Computed values

With r²SCAN, we obtain for Hf2CoP (P21/m) a cell volume per atom of 16.0 Å³/atom.